## Zr3TaIn2C2 (space group P3m1, no. 156)
r2SCAN+rVV10 results
density of states within about 0.2 eV of the Fermi energy: 0.333 states/eV per atom

## SnSi3O8 (space group Immm), -1.5% uniaxial strain along [100]
r2SCAN meta-GGA results
harmonic mean of the directional hole effective masses: 1.373 mₑ
elastic strain energy: 3.603 meV/atom
uniaxial stress (+ tensile, − compressive): -8.522 GPa

## Hf10PdPt (space group C2/m)
PET-OMAD-S (machine-learned potential) results
B0: 109 GPa

## Ti3VSiC2 (space group Cmcm, no. 63)
GGA-PBEsol results
lowest zone-centre optic mode frequency (negative when imaginary): 139.6 1/cm

## CsH3Cd2S2O10 (space group C2/m, no. 12), on the lattice of CsH3Cu2S2O10
r2SCAN meta-GGA results
Debye temperature (elastic): 300.2 K

## BiSbO4 (space group I41/amd), on the lattice of BiVO4
DFT-LDA results
harmonic mean of the directional hole effective masses: 0.661 mₑ

## RhSn2 (space group Fm-3m)
v2-sregTM results
density of states within about 0.2 eV of the Fermi energy: 0.389 states/eV per atom
average Fermi velocity: 8.260 10⁵ m/s

## ScPt2Ni (space group I4/mmm, no. 139)
HSE06 hybrid DFT results
remark: doubtful
mean atomic volume: 15.2 Å³ per atom